Computed values

r²SCAN+rVV10//rev-vdW-DF2 run on the reaction SiH2OC(CH3)(CHC(CH3)(O))* → SiHOC(CH3)(CHC(CH3)(O))* + H* on Ir(211) (remark: not checked against measurements; a pose with a barely broken bond is lower) finished: reaction energy (each species adsorbed separately) = -1.53 eV
r²SCAN+rVV10 run on a 6-atom In cluster on Al(111), lowest heaped or upright form finished: shortest In-In distance within the cluster = 3.05 Å, shortest distance to a surface Al atom = 2.80 Å, net Hirshfeld spin moment on the cluster = 0.0 μB, adhesion energy against the free cluster frozen in this shape (positive if bound) = 6.99 eV
r²SCAN+rVV10 run on unsupported (111) nanosheet comprising 2 cationic layers of orthorhombic Pca21-ZrO₂, polar axis c, 1×2 cell, with 1 × (O²⁻ added on the positive face and O²⁻ taken off on the negative face) per 92 Å² cell, faces named by its polarization as cut (remark: not checked against measurements; the film left that phase as it relaxed, and what it became depends on the search) finished: mean bond length in cation layer 1 (counted from the polarization's positive face) = 2.110 Å, mean bond length in cation layer 2 (counted from the polarization's positive face) = 2.112 Å
r²SCAN+rVV10//rev-vdW-DF2 run on cyclo[CH₂CH₂CH₂CH₂CH₂]_ads → cyclo[CH₂CH₂CH₂CH₂CH]_ads + H_ads at the rhodium (111) surface (remark: the same calculation in rev-vdW-DF2 missed its lab check; the slab's lower magnetic state isn't used) finished: activation barrier from the adsorbed reactant = 0.58 eV, energy of the transition state relative to the gas-phase reactant = -0.23 eV
HSE06 ΔSCF on r²SCAN geometries run on amorphous InGaZnO4 (cooled at 270 K/ps), O atom (neighbours Zn at 1.98 Å (which has 5 O), In at 2.05 Å (4 O), In at 2.13 Å (5 O); 2.74 Å from the defect) at interstitial H (charge -1; as H on metal; nearest metals Zn at 1.7 Å, In at 1.9 Å, Ga at 2.9 Å, In at 3.1 Å and Ga at 3.5 Å) (remark: not checked against measurements; a learned potential made the glass; usually not the lowest form at this charge; includes a lasting rearrangement of the glass; without the cell's charged background, about 0.2 eV higher per unit of positive charge) finished: core-level O 1s binding-energy shift (relative to its element's mean in the defect-free film) = -1.11 eV
HSE06 on r²SCAN+rVV10 geometries run on a free-standing (100) film of 6 cation layers cut from monoclinic (P21/c) Hf0.5Zr0.5O2, Hf and Zr in alternate planes, with 1 H2O taken up on each face per 27 Å² cell (remark: this method missed its lab check; sensitive to the arrangement of H; the k-mesh can miss a band edge) finished: ionisation energy (from the bulk band edge, mean of both faces) = 7.67 eV
rev-vdW-DF2 run on Rh(CH₂CHCH₂)* -> Rh(CH₂CCH₂)* + H* on RhSi(011) with the MnP structure, Si-terminated, in the b < a < c setting (remark: this method puts whole depositions too far uphill) finished: reaction energy (each species adsorbed separately) = 0.67 eV
DFT (r2SCAN) run on coincidence interface of Al3Sc(111) with N-terminated wurtzite AlN(000-1), matched at 4:13 surface cells, rotated by 13.9°, AlN strained by 3.2% and 3.2% (remark: an idealized interface; a lower structure may exist) finished: shortest Al-Al distance across the interface = 2.93 Å, shortest Al-N distance across the interface = 1.93 Å, shortest Sc-Al distance across the interface = 3.04 Å, shortest Sc-N distance across the interface = 2.09 Å
hybrid DFT (HSE06) run on periclase (MgO), cobalt atom occupying a magnesium lattice site (Co_Mg), neutral, 3 unpaired electrons (remark: its small supercell probably lowers the symmetry) finished: on-site force constant of Co (softest direction) = 10.7 eV/Å², on-site force constant of Co (intermediate direction) = 12.9 eV/Å², on-site force constant of Co (stiffest direction) = 12.9 eV/Å²
B3LYP-D4/C-PCM run on the third transition state in the aqueous cleavage of the Si-O bond of Si(NHSiH3)2(OH)-OSiH3 (a cluster model of silicon oxynitride) by HF with H3O⁺, 3 further explicit waters, etchant at 1 mol/L, its parts already together, associative path; at this point: Si-O forms finished: Si-O distance (bond to the leaving group) = 1.648 Å, magnitude of the imaginary frequency = 70 cm-1, Si-O distance (forming bond) = 2.736 Å, angle between the forming bond and the bond to the leaving group = 171 degrees
HSE06 (relaxed in HSE06) run on single O₂ molecule in an interstitial position in amorphous 1:1 In-Zn oxide, mean over sites beside voids (remark: a learned potential made the glass; not checked against measurements, and a related check on crystals missed; the sites that gave a value needn't be typical) finished: effective correlation energy U = 0.31 eV
HSE06 on r²SCAN geometries run on amorphous In-Ga-Zn oxide (In:Ga:Zn = 2:1:3), O atom (bonded to 1 In and 3 Zn; 2.72 Å from the defect) at an O vacancy (charge 0; the missing O was bonded to 2 In and 2 Zn; nearest metals Zn at 1.6 Å, In at 1.7 Å, In at 2.4 Å, Zn at 2.4 Å and Zn at 3.7 Å) (remark: such values missed their lab check; a learned potential made the glass) finished: quadrupole coupling C_Q of ¹⁷O = -2.45 MHz
ωB97M-V/SMD//B3LYP-D4 with no outer waters run on complexation reaction [InCl₃(H₂O)₃] + Cl⁻ ⇌ [InCl₄(H₂O)₂]⁻ + H₂O in aqueous solution (remark: this method missed its lab check; the method's mean absolute error on like measurements is 8.1 log units) finished: log10 of the binding constant at 25 °C = 8.0, standard Gibbs energy of reaction at 25 °C = -45.7 kJ/mol
PBE0-D3(BJ) run on gas-phase reaction La(NEt2)3 → LaH(NEt2)2 + EtN=CHMe (remark: not checked against measurements) finished: reaction enthalpy at 298 K = 182.0 kJ/mol, reaction entropy at 298 K and 1 bar = 200 J/(mol K)
r²SCAN-D4//ωB97X-D3(BJ) run on the gas-phase dissociative electron attachment e⁻ + TMCTS → C4H15O4Si4⁻ (SMILES C[Si]1O[SiH](C)O[SiH](C)O[SiH](C)O1) + H, parent molecule: 2,4,6,8-tetramethylcyclotetrasiloxane (remark: not checked against measurements) finished: thermochemical threshold energy at 0 K = 2.52 eV
RPBE ΔSCF on r²SCAN+rVV10 geometries run on (111)-oriented CoSi₂ with a bare surface ending in the atomic planes Si, Co, Si, C atom (bonded to 3 H and N; one of 6 alike) of intact adsorbed SiH(NMe2)3, coverage 0.91 per nm² (remark: its lab check passed, but had no case like this; at best metastable, as a reacted form is lower; the hole is probably overscreened in this small cell) finished: core-level C 1s binding energy (from the Fermi level, calibrated to one measured line) = 286.10 eV
hybrid DFT (HSE06) run on an O vacancy near the interface of orthorhombic HfO2(100) on amorphous SiO2, 0.7 Å into the orthorhombic HfO2 from interface 1, total charge 0, reaction: among the atoms of the O vacancy + H2, a step that breaks O-Si and forms Hf-O and Hf-H (remark: one path at one site in one model; the start was held apart, and is no minimum; not checked against measurements) finished: energy of the initial state relative to the neutral site alone and H2 in the gas = -0.18 eV
DD-r²SCAN run on beta-Si₃N₄, nitrogen-on-silicon antisite (N_Si), net spin 1 μB at charge 0 and 0 μB at charge -1, in a metastable form at charge 0 (remark: such values missed their lab check) finished: vertical emission energy if radiative (electron capture at charge 0) = 3.64 eV, vertical photoionization energy (electron release from charge -1) = 5.54 eV, vertical emission energy if radiative (hole capture at charge -1) = 1.41 eV, vertical photoionization energy (hole release from charge 0) = 3.31 eV
hybrid DFT (HSE06) run on Zr₅CSb₃ (P6₃/mcm, #193), r2SCAN structure finished: mean Fermi velocity = 2.94 ×10⁵ m/s
PBEsol + Landauer transport run on silicon substituted on the Cu sublattice at the symmetric (101)[010] tilt grain boundary in θ-CuAl₂, 1.08 solute atoms per nm² (remark: the same calculation in r2SCAN missed its lab check on pure metals' clean boundaries; a lower structure of the clean boundary exists; the solute hardly binds there; the solute's site lies off the boundary plane; may not be converged) finished: specific resistance added to the clean boundary's = 0.066 fΩ m², specific resistance = 0.704 fΩ m², mean electron reflection probability = 41.6 %, Landauer conductance per area = 0.5909 ×10¹⁵ S/m²
harmonic transition-state theory on rev-vdW-DF2 run on CO₂* → CO* + O* over Mo(110) with a CO precoverage of 10.7 per nm², 1.12 nm² cell (remark: this method missed its lab check on clean surfaces' barriers; the saddle is mainly another motion than the bond's breaking) finished: log10 of the forward rate constant in s⁻¹ (200 °C) = 7.6, log10 of the forward rate constant in s⁻¹ (300 °C) = 8.0, log10 of the forward rate constant in s⁻¹ (400 °C) = 8.4, log10 of the backward rate constant in s⁻¹ (300 °C, per site at unit coverages) = 0.8
rev-vdW-DF2 run on silicon (001) (clean, 2x1 reconstruction), band of the rock of BH2 bonded to Si (one mode per cell) at the reacting site after the step BH3(g) → BH2* + H* (at the two atoms of one dimer (bare Si and bare Si)), 2.4 nm² cell (remark: the product may have lower forms) finished: harmonic wavenumber = 584 cm-1
r²SCAN-D4//ωB97X-D3(BJ) run on gaseous AlClBr, name: bromochloroaluminium (remark: not checked against measurements) finished: vertical ionization energy = 8.74 eV, vertical electron affinity = 1.65 eV, adiabatic electron affinity = 2.17 eV, anion vertical detachment energy = 2.67 eV
DFT (r2SCAN) run on amorphous Ga-Zn-O with Ga:Zn = 1:5, Zn atom (neighbours O at 1.83, 1.90 and 2.03 Å; H at 1.68 Å; nearest metal Zn at 2.71 Å; 1.68 Å from the defect) at interstitial H (charge 0; as H on metal; nearest metals Zn at 1.7 Å, Zn at 1.8 Å, Zn at 3.0 Å, Zn at 3.1 Å and Zn at 3.3 Å) (remark: a learned potential made the glass; this form is never the stable one in HSE06) finished: net s spin on the atom (in its PAW sphere) = -0.014 electrons, net p spin on the atom (in its PAW sphere) = 0.012 electrons, net d spin on the atom (in its PAW sphere) = 0.091 electrons
r²SCAN+rVV10//rev-vdW-DF2 run on CH₂C(C)CH₂* + O* → CH₂C(C)CH* + OH* on Ru(0001) (remark: the same calculation in rev-vdW-DF2 missed its lab check) finished: activation barrier from the separately adsorbed reactants = 1.84 eV
DFT (r2SCAN) run on amorphous In-Ga-Zn oxide (In:Ga:Zn = 1:3:6), Ga atom (bonded to 4 O; 3.69 Å from the defect) at an O vacancy holding one H (charge +1; as H on metal; the missing O was bonded to 1 Ga and 2 Zn; nearest metals Ga at 1.8 Å, Zn at 1.9 Å, Zn at 2.3 Å, Zn at 2.6 Å and Ga at 3.3 Å) (remark: such values missed their lab check; a learned potential made the glass) finished: quadrupole coupling C_Q of ⁷¹Ga = -7.4 MHz, field-gradient asymmetry η = 0.80
DFT-PBEsol run on 6-atom Ag cluster on the bare, p(2×2)-reconstructed Ge(100) surface with buckled dimers, lowest form found, unreacted with the surface (remark: the same calculation in r2SCAN+rVV10 missed its lab check; may include a change of the surface itself) finished: binding energy per atom against isolated adatoms (positive if bound) = 0.55 eV
DFT-PBEsol run on P21/c monoclinic phase of Hf₀.₅Zr₀.₅O₂ with Ti dopants occupying 9.38% of cation sites, stress-free, one quasi-random Zr15Hf14Ti3O64 cell (remark: not checked against measurements) finished: calculated band gap (counting any defect levels) = 2.99 eV
transition-state theory on HSE06-D3(BJ)//r²SCAN+rVV10 run on β-ZrF₄(100) bearing one additional ZrF₄ unit, ligand transfer F* + SiCl2(CH3)2 → Cl* + SiFCl(CH3)2, which hands Cl to the added Zr atom (originally bonded to 6 F), 1.54 nm² cell (remark: r2SCAN+rVV10 missed its lab check on barriers) finished: log10 of the rate of crossing the barrier in s⁻¹ (from the gas at 1 Torr, per free site, 150 °C) = -1.4, log10 of the rate of crossing the barrier in s⁻¹ (from the gas at 1 Torr, per free site, 250 °C) = -1.2, log10 of the rate of crossing the barrier in s⁻¹ (from the gas at 1 Torr, per free site, 350 °C) = -1.0, log10 of the rate constant of crossing the barrier in s⁻¹ (from the adsorbed state, 150 °C) = 3.7, log10 of the rate constant of crossing the barrier in s⁻¹ (from the adsorbed state, 250 °C) = 5.3, log10 of the rate constant of crossing the barrier in s⁻¹ (from the adsorbed state, 350 °C) = 6.3
DFT (r2SCAN) run on HfO2 (P21/c), baddeleyite structure, axes a < b < c, β = 100°, in compression along [010], other stresses relaxed (remark: past the first instability in r2SCAN) finished: distance between the Hf-O neighbours that the load stretches most (at 10% compressive strain) = 2.396 Å
LAK on r²SCAN geometries run on 3C-SiC (F-43m) with In on 3.12% of the C sites (1.5×10²¹ cm⁻³), periodic array of neutral dopants, at the undoped r2SCAN lattice, no spin-orbit coupling (remark: not checked against measurements) finished: calculated mean energy of the minority-spin In p level in the gap (above the valence band edge) = 1.94 eV, calculated bottom of the minority-spin In p level in the gap (above the valence band edge) = 1.59 eV, calculated top of the minority-spin In p level in the gap (above the valence band edge) = 2.23 eV, filling of the minority-spin In p level in the gap = 66 %, share on In of the minority-spin In p level in the gap = 31 %
rev-vdW-DF2//r²SCAN+rVV10 run on CuCl(110), reaction Cu* + Cl* + CNCH3(g) → Cu vacancy + CuCl(CNCH3)(g) at a top Cu atom (originally bonded to 3 Cl), 1.60 nm² cell (remark: not checked against measurements; the whole slab distorted, so it may not be the real surface) finished: overall reaction energy per atom removed = 0.15 eV